Calculations on the v_Si^0 defect in Sr3VSi2O8 (space group P-3m1) (42-atom host supercell) with HSE yield a computed gap between the highest occupied and lowest unoccupied levels of 0.290 eV, a total spin moment per cell of 5 Bohr magnetons and a largest on-site spin moment of 1.299 Bohr magnetons.
Calculations on Fe6AlGaB (space group P-6) with GGA-PBEsol yield a DOS near EF (about ±0.4 eV) of 0.749 states/eV per atom, a spin polarisation in the vicinity of the Fermi level of -30.18 %, a largest on-site spin moment of 2.229 Bohr magnetons, a spin-orbit-induced magnetic anisotropy energy (positive for an easy axis) of -0.069 meV atom⁻¹, a magnetocrystalline anisotropy constant K (K > 0 for an easy axis) of -1.004 MJ/m³ and an orbital magnetic moment μL of the most magnetic species of 0.055 Bohr magnetons.
Calculations on the Tl_Al defect in C54 RuAl2 (6.25% Tl-doped) with r²SCAN yield a lattice constant a of 4.753 Å, a lattice constant b of 8.065 Å, a c-axis length of 8.844 Å, an avg. dopant–NN distance (10 neighbors) of 2.746 Å and a ΔV/V (per-atom volumes) of 2.774 %.
With r2SCAN+rVV10, we obtain for the Mn_Bi defect (site 2 of 2) in rhombohedral BaBiO3 (space group R-3) (substitution level 1/6) (remark: doubtful: it includes the strain energy of another functional's geometry) a substitution energy of -2.4 eV.
With HSE, we obtain for the CaIrP(001) surface (space group P213) (9.2-Å-thick slab) a computed band gap of 0.0 eV.
With BEEF-vdW, we obtain for Mn substituting for Nb in Nb3Ir (space group Pm-3n) (1 in 24) (remark: doubtful) a total spin moment per cell of 2.102 Bohr magnetons.
With r²SCAN, we obtain for Al substituting for Zn in MnZnGa2 (space group P4/mmm) (1 in 8) a lattice constant a of 3.924 Å, a c-axis length of 3.835 Å, an avg. dopant–NN distance (12 neighbors) of 2.764 Å and a ΔV/V (per-atom volumes) of 0.362 %.
Calculations on the Sn3P4(11-20) surface (space group R-3m) (8.2-Å-thick slab) with r²SCAN yield an average nearest-neighbor distance of 2.361 Å, a vertical distance between the film's topmost and bottommost nuclei of 6.934 Å and a shortest interatomic distance d_min of 2.192 Å.